crystal & system & method & remark & result \\
\hline
SiH$_{4}$* dissociation into SiH$_{3}$* + H* on the Rh(111) surface at an acac coverage of 1.9 nm⁻² & 1.57 nm² cell, acac: acetylacetonate & harmonic transition-state theory on RPBE//rev-vdW-DF2 & any barrier to entering the layer is left out; the saddle is mainly another motion than the bond's breaking & log10 of the reactive sticking probability at 300 °C, assuming no blocking by the layer -7.5 \\
a-SiO$_{2}$ slab with 4.1 surface OH per nm² & reaction O-H* + Ru(EtCp)2 → O-Ru(EtCp)* + EtCpH (Ru(EtCp)2 = bis(ethylcyclopentadienyl)ruthenium) at a full inhibitor layer of butanoic acid (bound by nPrCOOH + OH* → C4H7O2* + H2O; 3.4 per nm²), less one molecule per cell,, surface cell area 1.45 nm², p = 10 Pa & transition-state theory on ωB97M-V//r²SCAN+rVV10 & not checked against measurements; an unconfirmed saddle; one patch of a glass that a learned potential made; the separated products may be too high; the slab has a lower form; with estimated vibrations & log10 of the site-normalized net reaction rate in s⁻¹ at 150 °C, with competing channels neglected -20.2; log10 of the site-normalized net reaction rate in s⁻¹ at 250 °C, with competing channels neglected -17.0; log10 of the site-normalized net reaction rate in s⁻¹ at 350 °C, with competing channels neglected -14.7 \\
non-crystalline InGaZnO$_{4}$ formed by cooling at 3 kelvin per picosecond & In atom (with a share of the trapped electrons; neighbours O at 2.18, 2.24, 2.40, 2.44 and 2.44 Å; nearest metal Ga at 2.64 Å; 4.46 Å from the defect) at interstitial H (charge -1; as a hydroxyl; nearest metals Ga at 2.4 Å, Zn at 2.6 Å, Ga at 2.6 Å, In at 2.7 Å and In at 2.9 Å) & LAK ΔSCF on r²SCAN geometries & not checked against measurements; a learned potential made the glass; metals trap two of the electrons, and in HSE06 such forms are almost never as stable as charge +1; includes a lasting rearrangement of the glass; without the cell's charged background, about 0.2 eV higher per unit of positive charge & In 3d binding energy relative to the average for indium in the defect-free film -0.02 eV \\
clean TiN(100) surface & reaction RuO4 → RuO4* (between the inhibitors) at a full inhibitor layer of acetylacetone (enol) (bound by Hacac → C5H7O2* + ½ H2; 3.4 per nm²), 1.78 nm² supercell & rev-vdW-DF2//r²SCAN+rVV10 & not checked against measurements; its electronic state is in doubt; the adsorbed precursor is ionized, so this holds only at about one per cell; the top may be a constrained point on the way into the layer & surface reaction barrier starting from the adsorbed state 1.09 eV \\
parallel-stacked WS$_{2}$-on-MoS$_{2}$ heterobilayer in the AbA CaC configuration & sites lettered from the bottom, anions in capitals, strained to a common lattice, doped by two symmetric gates, carriers at 300 K, atoms held fixed, steps are vacuum above minus below, each extrapolated to the plane midway between the outermost atoms & DFT (LDA) & the same calculation in r2SCAN+rVV10 missed its lab check & electrostatic potential step at p = 3×10¹³ cm⁻² 131.9 mV; electrostatic potential step at p = 1×10¹³ cm⁻² 127.5 mV; electrostatic potential step at p = 0.3×10¹³ cm⁻² 125.7 mV; electrostatic potential step without doping 124.9 mV; potential step at an n-type carrier density of 0.3×10¹³ cm⁻² 131.3 mV; potential step at an n-type carrier density of 1×10¹³ cm⁻² 144.0 mV \\
gaseous GaBrI⁺ & singlet, cation of: bromoiodogallium & ωB97X-D3(BJ) & - & charge on the Ga atom from Hirshfeld population analysis (HPA) 0.68 e; charge on the Br atom from Hirshfeld population analysis (HPA) 0.10 e; charge on the I atom from Hirshfeld population analysis (HPA) 0.23 e \\
AlBr* → Al* + Br* on Al-terminated Al$_{3}$Ta(110) & - & harmonic transition-state theory on RPBE//rev-vdW-DF2 & the surface itself rearranges; the saddle is mainly another motion than the bond's breaking & log10(k$_{f}$/s⁻¹) at 200 °C 12.7; log10(k$_{f}$/s⁻¹) at 300 °C 12.7; log10(k$_{f}$/s⁻¹) at 400 °C 12.7 \\
bare (0001) face of ruthenium & reaction C6H15O3Si* + H2 → Si(nPr)(OMe)3 + H* at a full inhibitor layer of trimethoxy(propyl)silane (bound by Si(nPr)(OMe)3 → SiC6H15O3* + ½ H2; 1.9 per nm²), 1.57 nm² supercell & r²SCAN+rVV10 & this method missed its lab check on layers' densities and losses; a barrierless path may exist; a higher saddle may lie on the way; the adsorbed molecule has a nearly broken bond; the reference surface relaxed to a lower form & surface reaction barrier starting from the adsorbed state 0.00 eV \\